Task: estimate the hybrid DFT (HSE06) result for a Te-on-S substitution (5-fold site) in monoclinic Y2OS2 in P21/c, monoclinic (1 of 16 replaced).
Answer: calculated largest eigenvalue gap in the neighborhood of the Fermi level 3.139 eV and calculated E_gap (HOMO-LUMO) 3.139 eV

Q: What does r2SCAN+D3(BJ)-ATM give for HfSnPtSe6 in Cm?
A: The formation energy from the elements is -0.79 eV per atom.

Q: What does DFT-PBEsol give for tetragonal NiCu2Zn3 in P4/mmm, tetragonal?
A: The bulk modulus is 145 GPa.

Task: estimate the DFT (r2SCAN) result for a Zn-on-Ti substitution in B11 TiAu in P4/nmm, tetragonal (1 of 16 replaced).
Answer: lattice parameter along the a axis 3.327 Å, lattice constant c 6.068 Å, average distance from the dopant site to its 14 nearest neighbors 2.976 Å and atomic volume change ΔΩ/Ω0 -0.203 %

Q: What does DFT-PBEsol give for monoclinic Hg2Zn2S3Se in Cm, monoclinic?
A: The bulk modulus is 65 GPa.

Q: What does DFT (r2SCAN) give for a Cu-on-Au substitution in monoclinic LiAuP2 in Cc, monoclinic (1 of 10 replaced)?
A: The substitutional energy is 0.64 eV.

Task: estimate the PET-OMat-S+D3(BJ) (machine-learned potential) result for a neutral Se self-interstitial in trigonal ZrSn2Se6 in P-3m1, trigonal (supercell size: 36 atoms, reference: pure elements).
Answer: formation energy E_f 1.46 eV

Task: estimate the MACE-MPA-0 (machine-learned potential) result for the (001) face of orthorhombic antiperovskite Ba3GeO (11.2 Å thick film).
Answer: surface formation energy 0.32 J/m2

Task: estimate the HSE06+D3 result for Te substituting for S (4-fold site) in Bi2OS2 in P4/nmm (25% Te).
Answer: lattice parameter along the a axis 3.982 Å, lattice constant c 14.88 Å, average distance from the dopant site to its 4 nearest neighbors 3.038 Å and atomic volume change ΔΩ/Ω0 9.488 %

Q: What does DFT-PBEsol give for the (001) surface of WGe2 in Pnma (8.5 Å film)?
A: The work function Φ is 4.22 eV.

Q: What does PET-OMAD-S (machine-learned potential) give for a neutral As-on-Cu antisite (site 1 of 3) in Ca2Cu4GeAs3 in P-4m2 (30-atom cell, from the pure elements)?
A: The formation energy E_f is 1.87 eV.

Task: estimate the PET-OMAD-S (machine-learned potential) result for tetragonal MgPd5Zn2 in I4/mmm, tetragonal (remark: without LO-TO splitting).
Answer: top zone-centre optical mode 260 cm-1

Task: estimate the r2SCAN+D3(BJ) result for monoclinic InSiS3 in C2/m, monoclinic.
Answer: volume 21.8 Å3/atom

Task: estimate the PET-OMAD-S (machine-learned potential) result for Zr3Ta3SiGe2 in P-6.
Answer: volume 17.9 Å3/atom

Task: estimate the rVV10 result for Li2RuBr6 in P-31m.
Answer: lowest q = 0 optical phonon frequency ν_opt (minus sign if imaginary) 52.41 cm-1

Task: estimate the r2SCAN+rVV10 result for Ni substituting for Sb (next to 3 Se and 3 Te) in Sb2Se2Te in R3m (1 in 14).
Answer: substitutional energy 0.60 eV